compound, system, functional, remark, result
"methylated a-SiO2 slab modeling SiOCH, bearing 2.8 Si-CH3 groups and 1.4 OH groups per nm²", "tricarbonyl(trimethylenemethane)ruthenium adsorbed, 1.45 nm² cell", transition-state theory on optB88-vdW//r²SCAN+rVV10, not checked against measurements; one patch of a glass that a learned potential made; the slab may have a lower form, "Arrhenius activation energy of molecular desorption at 250 °C 0.67 eV; lg(k_des/s⁻¹), molecular desorption, T = 150 °C 9.5; lg(k_des/s⁻¹), molecular desorption, T = 250 °C 11.0; lg(k_des/s⁻¹), molecular desorption, T = 350 °C 12.0; lg(k_des/s⁻¹), molecular desorption, T = 450 °C 12.7"
clean W(110), "HfCl4 adsorbed on a full inhibitor layer of 1,2,4-triazole (bound by triazole → C2H3N3*; 2.7 per nm²), less one molecule per cell,, 1.48 nm² cell", transition-state theory on optB88-vdW//r²SCAN+rVV10, not checked against measurements; with estimated vibrations, "Arrhenius activation energy of molecular desorption at 250 °C 2.97 eV; lg(k_des/s⁻¹), molecular desorption, T = 150 °C -17.0; lg(k_des/s⁻¹), molecular desorption, T = 250 °C -10.3; lg(k_des/s⁻¹), molecular desorption, T = 350 °C -5.7"
amorphous MoO3 with 4.1 OH per nm² (a model of molybdenum's native oxide), "HfCl4 adsorbed on a full inhibitor layer of acetic acid (bound by AcOH + OH* → C2H3O2* + H2O; 4.1 per nm²), less one molecule per cell,, 1.46 nm² cell", transition-state theory on HSE06-D3(BJ)//r²SCAN+rVV10, not checked against measurements; a better pose may have been missed; a structure isn't fully relaxed; one patch of a glass that a learned potential made; the reference layer relaxed to a lower form; with estimated vibrations, "Arrhenius activation energy of molecular desorption at 250 °C 1.19 eV; lg(k_des/s⁻¹), molecular desorption, T = 150 °C 3.6; lg(k_des/s⁻¹), molecular desorption, T = 250 °C 6.4; lg(k_des/s⁻¹), molecular desorption, T = 350 °C 8.2"
amorphous Ta2O5 with 4.7 OH per nm², "HfCl4 adsorbed on a full inhibitor layer of acetic acid (bound by AcOH + OH* → C2H3O2* + H2O; 3.9 per nm²), less one molecule per cell,, 1.27 nm² cell", transition-state theory on rev-vdW-DF2//r²SCAN+rVV10, not checked against measurements; one patch of a glass that a learned potential made; the slab has a lower form; with estimated vibrations, "Arrhenius activation energy of molecular desorption at 250 °C 1.71 eV; lg(k_des/s⁻¹), molecular desorption, T = 150 °C -2.9; lg(k_des/s⁻¹), molecular desorption, T = 250 °C 1.0; lg(k_des/s⁻¹), molecular desorption, T = 350 °C 3.7"